Within r²SCAN-D4/SMD//B3LYP-D4 with no outer waters and a literature proton hydration energy, the aqueous half-reaction [VOF3(H2O)2] + e⁻ ⇌ [VOF3(H2O)]⁻ + H2O (remark: the same calculation in ωB97M-V/SMD missed its lab check; the method's mean absolute error on like measurements is 0.26 V) is found to have a standard reduction potential vs SHE of 0.40 V.
the aqueous half-reaction [RuF(H2O)5]²⁺ + e⁻ ⇌ [RuF(H2O)5]⁺ was studied in r²SCAN-D4/SMD//B3LYP-D4 with no outer waters and a literature proton hydration energy (remark: the same calculation in ωB97M-V/SMD missed its lab check; the method's mean absolute error on like measurements is 0.26 V), where its standard reduction potential vs SHE equals -0.15 V.
the aqueous half-reaction [MoF3(OH)2(H2O)]⁻ + H⁺ + e⁻ ⇌ [MoF3(OH)(H2O)2]⁻ was studied in ωB97M-V/SMD//B3LYP-D4 with 12 explicit outer waters (remark: the method's mean absolute error on like measurements is 0.19 V), where its standard reduction potential vs SHE equals 0.30 V.
the aqueous half-reaction [Cu(C2H2O2S)(H2O)3] + e⁻ ⇌ [Cu(C2H2O2S)(H2O)2]⁻ + H2O (ligand, in any protonation state: thioglycolate) was studied in ωB97M-V/SMD//B3LYP-D4 with no outer waters and a literature proton hydration energy (remark: this method missed its lab check; the method's mean absolute error on like measurements is 0.49 V), where its standard reduction potential vs SHE equals 0.10 V.